Simulation summary

Calculations on ordered W0.5Mo0.5S2 [P-6m2, hexagonal] with r2SCAN+rVV10 yield a dω/dP of the highest-frequency phonon of 2.6 cm-1/GPa, a Grüneisen parameter of the highest-frequency mode of 0.22, a lowest Grüneisen parameter among modes from 50 cm-1 upward of 0.2 and a bulk modulus B of 41 GPa.
With DFT-r2SCAN, we obtain for CuGeO3 [P21/c] a dω/dP of the highest-frequency phonon of 4.8 cm-1/GPa, a Grüneisen parameter of the highest-frequency mode of 1.10, a lowest Grüneisen parameter among modes from 50 cm-1 upward of 0.2 and a bulk modulus B of 178 GPa. In experiments on CuGeO3 (Pmma), the bulk modulus is 40 GPa.